formula  symmetry  system  functional  remark  highest zone-center phonon [cm-1]
Li3BiS4  I-42m  -  PET-OMAD-S (machine-learned potential)  without LO-TO splitting  394
Ti4AgInN2  P-6m2  -  PET-OMat-S (machine-learned potential)  without LO-TO splitting  590
InFeB2O6  R-3  -  r²SCAN  not the ground state; without LO-TO splitting  1230
InAl3Ga3P4Sb3  Cm  (001) in-plane biaxial strain of +3%, no out-of-plane cell relaxation  PBEsol  without LO-TO splitting  384
Hg2Zn3Se4Te  R3m  ε_biax = -1% in the (0001) plane  SevenNet-l3i5+D3(BJ) (machine-learned potential)  without LO-TO splitting  220
GaSeI  P21/m  -  HSE06+D3  without LO-TO splitting  296
ZrVAg  P4/nmm  -  PET-OMat-S (machine-learned potential)  without LO-TO splitting  254
ordered Hg0.25Zn0.75S  Cm  at a pressure of 2 GPa  HSE06  without LO-TO splitting  341
Cd2Hg2SeTe3  P3m1  -  LDA  without LO-TO splitting  175
Nb2GaC MAX phase  P63/mmc  ε_biax = +1.5% in the (0001) plane  PBEsol  without LO-TO splitting  641
Ti2InC  P63/mmc  -0.75% uniaxial strain along [0001]  HSE06  without LO-TO splitting  652
Na2ThSb2  P-3m1  -  PET-OMat-S (machine-learned potential)  without LO-TO splitting  171
Zn2GeSiP4  I-42m  -  PBEsol  without LO-TO splitting  482
V5Fe  Cmmm  -  r²SCAN  without LO-TO splitting  321
WTe3Se8  R-3m  at a pressure of 4 GPa  r2SCAN+rVV10  without LO-TO splitting  227
In2Sb2SeSTe4  P2/m  -  LDA  without LO-TO splitting  189
TiZr2  P6/mmm  -  SevenNet-0 (machine-learned potential)  without LO-TO splitting  141
ZrCoZn  Cmcm  -  r²SCAN  without LO-TO splitting  253
Bi2GeSb2Te7  P-3m1  -  r2SCAN+rVV10  without LO-TO splitting  171
inverse Heusler Mn2FeGa  F-43m  -  PET-OMat-S (machine-learned potential)  without LO-TO splitting  264
SrZrF6  Fm-3m  -  PBEsol  without LO-TO splitting  611
CoPdAg2In  P3m1  -  r²SCAN  without LO-TO splitting  214
Cs3AgTe  P63/m  uniaxial strain ∥ [0001]: -1%  r²SCAN  without LO-TO splitting  152
Rh2AgIn  P4/mmm  on the lattice of Rh2ZnIn  PET-OMat-S (machine-learned potential)  without LO-TO splitting  216